Simulation summary

Calculations on PdRu3Sc4 [I4/mmm, #139] with DFT (PBEsol) (remark: doubtful) yield an E − E(P4/mmm ordering) of 1.021 meV/atom.

In experiments on unstrained B (β-B, R-3m), the band gap is 1.5 eV. Calculations on α-B (-0.8% uniaxial strain parallel to [11-20]) with HSE03 yield a theoretical energy band gap of 1.80 eV.